First-principles data

HF2⁻ pathway for Si–O cleavage of the SiO_xN_y model cluster SiF3-OSi(NH2)3 in water, associative attack at 1 molar etchant, with 3 more water molecules included explicitly
functional: ωB97M-V/SMD//B3LYP-D4
remark: this method missed its lab check
electronic energy of the pre-reaction complex with respect to the separated reactants: -48.3 kJ mol⁻¹
electronic energy of INT1 (adduct) relative to the isolated reactants: -105.7 kJ mol⁻¹
electronic energy of transition state 2, where the silicon–fluorine bond forms, relative to infinitely separated reactants: -74.9 kJ mol⁻¹
electronic energy of the second intermediate (adduct) relative to the isolated reactants: -118.3 kJ mol⁻¹
ΔE_elec of the third TS (3 H transfers) relative to the isolated reactants: -90.6 kJ mol⁻¹
relative electronic energy of intermediate 3 (adduct, separated reactants as zero): -130.4 kJ mol⁻¹

(0001) surface of LaF3, ligand transfer F* + SiBr4 → Br* + SiFBr3, which hands Br to a top La atom (originally bonded to 9 F), 1.33 nm² slab cell
functional: transition-state theory on rev-vdW-DF2//r2SCAN+rVV10
remark: r2SCAN+rVV10 missed its lab check on barriers
log10 of the gas-surface reaction rate per open site in s⁻¹ at 1 Torr and 150 °C, gas phase as the initial state: 1.0
log10 of the gas-surface reaction rate per open site in s⁻¹ at 1 Torr and 250 °C, gas phase as the initial state: 0.9
log10 of the gas-surface reaction rate per open site in s⁻¹ at 1 Torr and 350 °C, gas phase as the initial state: 0.9
log10 of the first-order rate constant in s⁻¹ for reaction of the adsorbed reactant at 150 °C: 7.5
log10 of the first-order rate constant in s⁻¹ for reaction of the adsorbed reactant at 250 °C: 8.4
log10 of the first-order rate constant in s⁻¹ for reaction of the adsorbed reactant at 350 °C: 9.1